First-principles data

Li on Sr's site in Sr2Hf3O8 in C2/m was studied in HSE06 (remark: further charges may be stable), where its transition level ε(1−/1+) measured from the VBM equals 0.87 eV and its transition level ε(1−/1+) measured down from the CBM equals 5.08 eV.